Simulation summary

1. a-Ga2O3, Ga atom (bonded to 4 O; 3.43 Å from the defect) (the higher in shift of 2 such) at an O vacancy with one H 2.4 Å away (charge -1; as H on metal; the missing O was bonded to 4 Ga; the metals nearest to the vacant site are Ga at 1.2 Å, Ga at 1.5 Å, Ga at 3.2 Å, Ga at 3.4 Å and Ga at 3.4 Å): DFT (r2SCAN) (remark: not checked against measurements; a learned potential made the glass; metals trap two of the electrons; without the cell's charged background, about 0.2 eV higher per unit of positive charge; with the core hole its sign may differ) Ga 1s binding energy shift without final-state effects, relative to the Ga average in the defect-free film 0.35 eV, initial-state Ga 1s core-level binding energy shift relative to the same atom in the defect-free structure 0.09 eV